Computed values

amorphous InGaZnO4, Ga atom (bonded to 5 O; to 6 O without the defect; 2.93 Å from the defect) at interstitial H (charge +1; as a hydroxyl; nearest metals In at 2.4 Å, In at 2.6 Å, Ga at 2.9 Å, In at 3.0 Å and Ga at 3.1 Å) by HSE06 on r2SCAN geometries (remark: such values missed their lab check; a learned potential made the glass) -> ⁷¹Ga quadrupolar coupling constant C_Q -15.8 MHz